crystal	space group	system	theory	remark	hole mass (harmonic mean over directions) [m_e]
monoclinic lead tin telluride (Pb3SnTe4)	C2/m	+0.5% biaxial strain in the (001) plane	DFT (r2SCAN)	doubtful	0.102
cubic Na9AsTe3	Pm-3m	-	HLE17	doubtful	1.364
triclinic C8H12N4	P-1	-	r2SCAN+D3(BJ)	doubtful	7.833
monoclinic C5H8Se3	C2/c	-	rVV10	doubtful	1.669